DFT results

Compound & System & Theory & Remark & Result \\
\hline
gas-phase reaction Al(iPr-amd)(C2H5)2 → Al(iPr-amd) + CH3CH2CH2CH3 & iPr-amd: N,N'-diisopropylacetamidinate & RPBE//PBE0-D3(BJ) & not checked against measurements & enthalpy change for the reaction at 298 K 113.4 kJ/mol \\
interstitial O in the stack W(110)/amorphous HfO$_2$/W(110), with 6.2 additional O/nm² & 3.4 Å deep in the electrode from interface 1, areal density 8.8×10¹³ cm⁻² & hybrid DFT (HSE06) & one site in one model; includes a wider rearrangement of the stack; not checked against measurements & formation energy at the Fermi energy of the electrode, using the O$_2$ molecule as the chemical potential reference 0.58 eV \\
clean W(110) & reaction HfCp(NMe2)3 → C11H22HfN3* + H* (by C-H scission; HfCp(NMe2)3 = (cyclopentadienyl)tris(dimethylamido)hafnium) at a full inhibitor layer of C6H6 (bound by C6H6 → C6H5* + ½ H2; 2.7 per nm²), at a gas pressure of 10 Pa, in a 1.48 nm² simulation cell & transition-state theory on rev-vdW-DF2//r2SCAN+rVV10 & not checked against measurements; a product has no bond to the surface, and might desorb; assumes that the H is carried off; with estimated vibrations & log₁₀ of the net reaction rate per surface site (s⁻¹) at 150 °C, side reactions ignored -14.5; log₁₀ of the net reaction rate per surface site (s⁻¹) at 250 °C, side reactions ignored -13.1; log₁₀ of the net reaction rate per surface site (s⁻¹) at 350 °C, side reactions ignored -12.1 \\
gas-phase dissociative electron attachment e⁻ + TeMe(vinyl) → Te(vinyl) + CH3⁻ & - & PBE0-D3(BJ)//ωB97X-D3(BJ) & not checked against measurements & thermodynamic threshold (T = 0 K) 2.29 eV \\